bare W(110), surface W atom (bonded to 10 W, and to C and Ru of the adsorbate; 0.1 Å above the adsorbate-free surface's top heavy atom) beside intact adsorbed RuCp2, coverage 0.88 per nm² by r²SCAN on r²SCAN+rVV10 geometries (remark: partly dissociated, with a bond stretched by over 18%) -> ground-state Bader charge of W 0.16 e, net Bader charge of the core-ionized tungsten atom, core-hole charge included -0.42 e